Q: What does DFT (r2SCAN) give for Mg7Pd [C2/m]?
A: The crystallographic density D_x is 2.82 g/cm^3, the formation energy with respect to competing phases is 36 meV/atom, the cohesive energy per atom is 2.19 eV atom⁻¹ and the density of states at the Fermi energy is 0.27 per eV per atom.

Task: estimate the r²SCAN+D4 result for As8S14 [P-1].
Answer: E_f -0.04 eV atom⁻¹